Calculated properties

formula; space group; system; method; remark; minimum F–Al interatomic distance in charge state 0 [Å]; F off-site displacement, q = 0 [Å]; minimum F–Al interatomic distance in charge state -2 [Å]; F off-site displacement, q = -2 [Å]
GaAlSb2; P-4m2; F on Sb's site, an ordered alloy; HSE06; this charge state isn't settled; 1.88; 1.43; 1.78; 1.39